compound	symmetry	system	method	remark	result
Ti₃Nb₂Al₂ (0001)	R-3m	20.0 Å thick film	GGA-PBEsol	-	surface energy σ 2.65 J m⁻²
WSnF₅	C2/c	-	PET-MAD-S 1.6 (machine-learned potential)	-	heat of formation -2.11 eV/atom
Na₂TiTeO₆ (11-20)	R-3	10.8 Å thick film	HSE	-	calculated smallest valence-to-conduction band gap at the same k-point 3.806 eV
NbCoTe2	Cmce	sheet, 2 layers	r²SCAN	-	D(E) averaged from about 0.2 eV below to about 0.2 eV above E_F 0.717 states/eV per atom
BiInO₃ (11-20)	R3c	11.7 Å thick film	HSE	-	mean distance to the closest neighbouring atom 2.105 Å; height difference between the highest and lowest nuclei in the film 10.85 Å; shortest interatomic distance d_min 2.034 Å
TiSi₂	C2/c	Be-for-Si substitution (12-fold site), on 1 of 20 sublattice sites	r²SCAN	-	D(E) averaged from about 0.4 eV below to about 0.4 eV above E_F 0.246 states/eV per atom
La₂NiIn₁₀	I4/mmm	neutral In-on-La antisite defect, 26-atom supercell, elemental reference states	HSE	doubtful: it includes the strain energy of another functional's geometry	defect formation enthalpy ΔH_f 2.22 eV
TaNb₂Mo₃ (010)	Amm2	6.4 Å thick film	HSE	-	calculated energy band gap 0.00 eV